Computed values

Crystal, Space group, Case, Functional, Remark, Result
Zr3SnO8, P-43m, -, DD-RSH-CAM with spin-orbit coupling, -, calculated band-gap energy 6.69 eV
orthorhombic MoRuP, -, -, r2SCAN+rVV10, -, heat of formation -0.58 eV atom⁻¹
BaPt5, P6/mmm, (11-20) surface, r²SCAN, -, electron work function 4.23 eV
LaYO2(O2), Cm, (11-1) surface, r²SCAN, -, electron affinity (semilocal DFT) 1.26 eV; semilocal ionization energy 5.46 eV
Zn2Sn2SbAs3, C2, -, "the study of doping limits (r2SCAN+rVV10, against HSE06's band edges)", -, "n-type doping limit below the CBM -0.17 eV; p-type dopability limit above the valence band edge -0.35 eV; min(n-type doping limit below CBM, p-type doping limit above VBM) -0.35 eV"
MgCd2S3, Cmc2_1, (110) surface, r2SCAN+rVV10, -, surface energy γ 0.60 J m-2
Pt4Cu3Al, I4/mmm, "(114) surface, slab: large", "BEEF-vdW, on RPBE's structures", -, H adsorption energy (BEEF-vdW) -0.30 eV; S adsorption energy (BEEF-vdW) -1.32 eV; E_ads(H) − E_ads(S) (BEEF-vdW) 1.01 eV
C6O3N6, P6_3/m, -, r2SCAN+rVV10, -, rigidity modulus 4 GPa; Young's modulus of elasticity 11 GPa
Cu2CdGeTeSe3, Cm, (001) surface, r²SCAN, -, surface energy γ 0.30 J m-2
CrB-type TaB, -, (010) surface, r²SCAN, "on (010), with the saddle 0.99 eV below the gas", ΔE‡_diss from H2O(g) (r²SCAN) 0.00 eV
Pr2Rh3Ge, R-3m, -, r²SCAN, 4f moments left out, magnetic moment 0.00 μB per atom
YIrO4, P2_1/c, -, r²SCAN, -, largest local moment 0.71 μB; μ0M 0.00 T; energy gain of the FM state over the most stable alternative spin configuration -41 meV per magnetic atom